First-principles data

Task: estimate the PBEsol result for Y3InN2 [P6_3/mmc] (pressurized to 4 GPa).
Answer: mean atomic volume 17.8 Å³/atom

Q: What does rev-vdW-DF2 give for InB7N8 [Imm2]?
A: The mean atomic volume is 10.2 Å³/atom.